Computed values

Task: estimate the DFT (r2SCAN) result for the (110) surface plane of cubic FeSi (space group #221) (17.4 Å film).
Answer: mean distance to the nearest neighbour 2.326 Å, distance between the film's outermost nuclei 15.55 Å and shortest distance between two atoms 2.290 Å